DFT results

crystal, symmetry, case, functional, remark, energy of substitution [eV]
Hf₃Co₄Ge₄, "C2/m, No. 12", "Ti incorporated on the Hf sublattice (6-fold site), site fraction 1/9", GGA-PBEsol, -, 0.4
Hf₃Ti₃C₂N₄, "P4mm, No. 99", "Se incorporated on the N sublattice (site 3 of 4), site fraction 1/16", vdW-DF2, doubtful: it includes the strain energy of another functional's geometry, 3.6
L1₂-ordered Pt₃Ag, -, "vanadium incorporated on the Ag sublattice, site fraction 1/8", SevenNet-0 (machine-learned potential), -, -2.4
Sr₂MnTe₂F₂, "P-4m2, No. 115", "Cr incorporated on the Mn sublattice, site fraction 1/4", HSE06 hybrid DFT, doubtful: it includes the strain energy of another functional's geometry, 1.3
Ti3C2N, C2/m, "Hf substituting for Ti (site 2 of 2), 1 in 15", r2SCAN meta-GGA, doubtful, 0.2
BaAg2Zn2, I4/mmm, "Hg substituting for Zn, 1 in 10", HSE06 hybrid DFT, -, -0.4
Ti₃RuCoCu, "P4mm, No. 99", "vanadium incorporated on the Ti sublattice (next to 4 Co, 4 Ru and 6 Ti), site fraction 1/12", r2SCAN meta-GGA, doubtful: it includes the strain energy of another functional's geometry, -0.1
Zr3Pd4Ge2Si2, C2/m, "Ga substituting for Si, 1 in 6", GGA-PBEsol, -, 0.6
MnFe2Si, Fm-3m, "Pb substituting for Mn, 1 in 8", r2SCAN meta-GGA, doubtful, 3.7
Ca₂Au₃Zn₄Sn, "C222, No. 21", "In incorporated on the Au sublattice (8-fold site), site fraction 1/9", HSE06 hybrid DFT, -, 0.5
Ti3Rh2In3, P-62m, "Hf substituting for Ti, 1 in 9", r2SCAN+D3(BJ), -, -0.1
CoPt₃Ni₂Si₆, "P4mm, No. 99", "Li incorporated on the Ni sublattice (site 1 of 2), site fraction 1/8", r2SCAN meta-GGA, -, 1.5
Ca2Rh4AlSi3, C222, "Sb substituting for Si (4-fold site), 1 in 9", r2SCAN meta-GGA, -, 0.4
TaMnRh6, P4/mmm, "Nb substituting for Ta, 1 in 4", GGA-PBEsol, -, 0.3
SrScSb, "P4/nmm, No. 129", "Hf incorporated on the Sc sublattice, site fraction 1/8", GGA-PBEsol, -, 0.7
Sc2MoAl3, R-3m, "Nb substituting for Sc, 1 in 16", HSE06 hybrid DFT, doubtful: it includes the strain energy of another functional's geometry, 0.7
rutile germania, "P4₂/mnm, No. 136", "Ta incorporated on the Ge sublattice, site fraction 1/16", vdW-DF3-opt1, doubtful, -2.6
Ti₂ZnN MAX phase, -, "Sb incorporated on the Zn sublattice, site fraction 1/8", r2SCAN+SOC, doubtful: it includes the strain energy of another functional's geometry, -1.2
ordered Ba₀.₇₅Sr₀.₂₅, "P-6m2, No. 187", "La incorporated on the Ba sublattice (next to 12 Ba), site fraction 1/27", r2SCAN meta-GGA, -, 0.7
RhCuSe₄, "P2/m, No. 10", "Zn incorporated on the Cu sublattice, site fraction 1/4", WC, doubtful: it includes the strain energy of another functional's geometry, -0.5
Ti3Cu3O, Fd-3m, "Cl substituting for O, 1 in 4", r2SCAN meta-GGA, doubtful: two programs disagree under PBEsol, 5.1
In₅Ga₂Sn₄, "C2/m, No. 12", "Ge incorporated on the Sn sublattice (8-fold site), site fraction 1/12", WC, doubtful: it includes the strain energy of another functional's geometry, 0.4
Cr₆AlP, "Pm-3, No. 200", "Cl incorporated on the P sublattice, site fraction 1/4", DFT-LDA, doubtful: it includes the strain energy of another functional's geometry, 4.4
Ir₅Sn₇, "I4mm, No. 107", "Pt incorporated on the Ir sublattice (9-fold site), site fraction 1/15", r2SCAN+rVV10, -, -0.3